Simulation summary

- Br6 Cl14 Cs10 Cu9 (Immm): r²SCAN formation energy -1.4 eV per atom
- B4 Co4 Lu1 (P42/nmc): r²SCAN formation energy -0.4 eV per atom
- Os2 P2 Y1 (I4/mmm): GGA-PBE formation energy -0.8 eV per atom
- Pb1 Se3 Tl4 (P4/ncc): r2SCAN+rVV10 formation energy -0.5 eV per atom